Simulation summary

Formula & System & Functional & Remark & Zero-point correction to the activation barrier (from the adsorbed state) [eV] \\
\hline
chlorine-terminated Si(110) surface & reaction SiH2(g) + Cl* → SiH2Cl* (insertion in a surface bond) at a surface Si atom, 1.25 nm² cell & r²SCAN+rVV10 & includes the strain of a crowded layer & 0.03 \\